Simulation summary

## Nb6OsPt (space group Pm-3), (312) surface
DFT-r2SCAN results
surface energy: 2.81 J/m²

## tetragonal Sc2BaO2(001) slab (space group I4/mmm, no. 139)
r2SCAN+rVV10 results
workfunction: 2.23 eV

## η2-AlCu(20-1) slab
DFT-r2SCAN results
surface energy: 1.50 J/m²

## cubic GaCo4Mn3 (space group Im-3m, no. 229)
DFT-r2SCAN results
magnetic moment per atom: 1.51 μB/atom

## BiScO3 (space group C2/c), interstitial Co
r2SCAN, against HSE06's band edges results
E_C − E_D: 0.77 eV
acceptor transition level relative to the valence band maximum: 3.32 eV
distance of the deepest charge transition level from the closer band edge: 1.62 eV

## CsYSe2 (space group R-3m)
r2SCAN+rVV10 results
magnetic moment per atom: 0.00 μB/atom

## tetragonal Al2ZnZr(111) slab (space group P4/mmm, no. 123)
RPBE results
oxygen adsorption energy calculated with the RPBE functional: -1.80 eV
ΔE_CO* (RPBE): -1.29 eV
relative adsorption energy E_ad(O) − E_ad(CO) at the RPBE level: -0.51 eV

## monoclinic In2PbNa2O6 (space group C2/m, no. 12)
HSE06 with spin-orbit coupling results
E_g,dir − E_g (HSE06+SOC): 0.12 eV
SOC-induced band gap narrowing (HSE06): -0.02 eV